1. beta-silicon nitride, N-site vacancy next to a C substitutional on Si (VN–CSi), charge 0, spin 1/2, on the N site with 3 Si at a mean 1.73 Å, about Cs symmetry, nucleus: N with 1 C at 1.45 Å and 2 Si at 1.76 Å, 1.45 Å from the atom with the most spin: HSE06 hybrid DFT ¹⁴N principal hyperfine coupling constant (smallest in magnitude) 15.9 MHz, intermediate-magnitude principal value of the ¹⁴N hyperfine tensor 16.1 MHz, largest-magnitude principal value of the ¹⁴N hyperfine tensor 29.1 MHz, core-polarization contribution to the ¹⁴N isotropic hyperfine coupling constant -3.14 MHz
2. wurtzite GaN [P63mc], Al on Ga's site next to a vacancy of Ga, charge -1, spin 1, about C1 symmetry, nucleus: N with 3 Ga at 1.86 to 1.87 Å, 3.47 Å from the atom with the most spin: HSE06 hybrid DFT ¹⁴N principal hyperfine coupling constant (smallest in magnitude) 2.27 MHz, intermediate-magnitude principal value of the ¹⁴N hyperfine tensor 2.52 MHz, largest-magnitude principal value of the ¹⁴N hyperfine tensor 7.79 MHz, core-polarization contribution to the ¹⁴N isotropic hyperfine coupling constant -1.85 MHz
3. aluminum nitride, O interstitial (O_i), charge -1, spin 1/2, about Cs symmetry, nucleus: N with 4 Al at 1.77 to 2.05 Å and 1 O at 2.03 Å, with the most spin: HSE06 hybrid DFT (remark: this charge is never the stable one) ¹⁴N principal hyperfine coupling constant (smallest in magnitude) -9.78 MHz, intermediate-magnitude principal value of the ¹⁴N hyperfine tensor -10.1 MHz, largest-magnitude principal value of the ¹⁴N hyperfine tensor 86.9 MHz, core-polarization contribution to the ¹⁴N isotropic hyperfine coupling constant -32.7 MHz